Simulation summary

r²SCAN predicts that amorphous Sn79Al21 oxide (remark: a learned potential made the glass) has a static dielectric constant of 13.110.